crystal; symmetry; functional; magnetization [T]; spin polarization at the Fermi level [%]
hexagonal Sc6FeSn2; P-62m; r2SCAN meta-GGA; 0.064; 18
rhombohedral Am6MoO12; R-3; r2SCAN meta-GGA; 1.52; 100